K₄VP₂S₉ (space group Pna2₁, #33) was studied in r2SCAN+rVV10, where its bulk modulus B0 equals 22 GPa.

Ca₂PdPtZn (space group Imm2, #44) was studied in DFT-r2SCAN, where its bulk modulus B0 equals 78 GPa.

LaYPS (space group R3m, #160) was studied in DFT-r2SCAN, where its bulk modulus B0 equals 85 GPa.

Hf6VAs2 (space group P-62m) was studied in DFT-r2SCAN, where its bulk modulus B0 equals 134 GPa.

Sc₃CuGa₅ (space group P-62m, #189) was studied in DFT-r2SCAN, where its bulk modulus B0 equals 96 GPa.

Sc₂HfGa₆ (space group P6/mmm, #191) was studied in DFT-r2SCAN, where its bulk modulus B0 equals 101 GPa.

TlYbS2 (space group R-3m) was studied in DFT-r2SCAN, where its bulk modulus B0 equals 48 GPa.

Within DFT-r2SCAN, La₃NiGa₃Ge₂ (space group P-62m, #189) is found to have a bulk modulus B0 of 72 GPa.

LaInSnBi (space group Pmmm, #47) was studied in r2SCAN+rVV10, where its bulk modulus B0 equals 58 GPa.

LaMgInSn (space group Pmmm) was studied in DFT-r2SCAN, where its bulk modulus B0 equals 52 GPa.

Within r2SCAN+rVV10, PtS2 (space group R-3m) is found to have a bulk modulus B0 of 49 GPa.

FeTh₂Se₅ (space group C2/c, #15) was studied in DFT-r2SCAN, where its bulk modulus B0 equals 75 GPa.

Within DFT-r2SCAN, Hf₃FeAl₁₂ (space group P4/mmm, #123) is found to have a bulk modulus B0 of 112 GPa.

TiRu₃P₂ (space group Pmc2₁, #26) was studied in DFT-r2SCAN, where its bulk modulus B0 equals 244 GPa.

Within DFT-r2SCAN, CrThSe₃ (space group Pnma, #62) is found to have a bulk modulus B0 of 69 GPa.

Sr₂AuP (space group P2₁/m, #11) was studied in r2SCAN+rVV10, where its bulk modulus B0 equals 48 GPa.